| Formula | Space group | Theory | Result |
|---|---|---|---|
| CaMg$_{14}$Sn | Amm2 | DFT (r2SCAN) | calculated bandgap energy 0.0 eV |
| BaSrNF | R3m | DFT (r2SCAN) | G 19.4 GPa; modulus of elasticity in tension 51.6 GPa; Poisson ratio (ν) 0.33; mass density 5.18 g/cc; bulk modulus −V(∂P/∂V) 50.6 GPa; universal anisotropy index (5G_V/G$_R$ + K$_V$/K$_R$ − 6) 4.0 |
| TlPF$_6$ (thallium(I) hexafluorophosphate) | R$\bar{3}$m | DFT (r2SCAN) | n(F 2p) per atom summed over filled states 5.5; centre of gravity of the occupied F 2p states with respect to the top of the valence band -3.12 eV |
| SrCu2InS4 | I-42m | DFT (r2SCAN) | avg. Bader vol. (Sr) 18.1 Å^3; avg. Bader vol. (Cu) 15.2 Å^3; avg. Bader vol. (In) 16.8 Å^3; avg. Bader vol. (S) 25.5 Å^3 |
| ReNCl$_4$ (rhenium nitride tetrachloride) | I4 | r2SCAN+rVV10 | Pugh's ductility index (B/G) 1.45; longitudinal sound velocity 2.78 km/s; transverse acoustic velocity 1.67 km/s; Debye-averaged speed of sound 1.84 km/s; Debye temperature 194 K; lower limit of lattice thermal conductivity 0.43 W/mK |
| LuYN$_2$ | R$\bar{3}$m | DFT (r2SCAN) | average volume per atom 14 A^3/atom |
| Y$_2$CoPt$_3$Ge$_4$ | P$\bar{4}$m2 | DFT (r2SCAN) | nearest-neighbour bond length d(Pt–Ge) 2.45 angstrom; nearest-neighbour bond length d(Co–Ge) 2.46 angstrom; nearest-neighbour bond length d(Y–Ge) 3.17 angstrom |
| BaBiF$_7$ | P2$_1$/c | DFT (r2SCAN) | mean atoms-in-molecules (AIM) charge on Ba 1.78 e; mean atoms-in-molecules (AIM) charge on Bi 3.01 e; mean atoms-in-molecules (AIM) charge on F -0.68 e |
| EuNi(OH)$_2$Cl$_2$ | P3m1 | hybrid DFT (HSE06) | calculated bandgap energy 0.8 eV |
| C$_{12}$H$_{24}$Br$_8$Fe$_3$N$_{24}$ | P$\bar{3}$ | r2SCAN+rVV10 | avg. Bader vol. (Fe) 11.0 Å^3; avg. Bader vol. (C) 8.8 Å^3; avg. Bader vol. (N) 11.7 Å^3; avg. Bader vol. (H) 5.9 Å^3; avg. Bader vol. (Br) 40.6 Å^3 |
| La3Ag4P4O2 | I4/mmm | DFT (r2SCAN) | avg. Bader vol. (La) 20.4 Å^3; avg. Bader vol. (Ag) 18.4 Å^3; avg. Bader vol. (P) 21.9 Å^3; avg. Bader vol. (O) 13.5 Å^3 |
| CaPd$_4$Zn$_2$Ga | R$\bar{3}$m | DFT (r2SCAN) | imaginary dielectric function ε$_2$ (interband only) at 3 eV 7.0; imaginary dielectric function ε$_2$ (interband only) at 5 eV 5.5 |